compound, space group, functional, computed band gap [eV]
Ca3Ag3In8, Immm, r2SCAN, 0.0